Formula & Symmetry & Method & Voigt–Reuss–Hill shear modulus [GPa] & Isotropic Young's modulus in the Voigt–Reuss–Hill (VRH) scheme [GPa] & VRH Poisson's ratio & Longitudinal sound velocity v_l (polycrystalline) [km s⁻¹] & S-wave velocity of the polycrystalline material [km s⁻¹] & Elastic Debye temperature θ_D [K] \\
\hline
BaCaHg2Bi4 & Imma & PET-OMAD-S (machine-learned potential) & 13.60 & 36.58 & 0.345 & 2.405 & 1.170 & 126.6 \\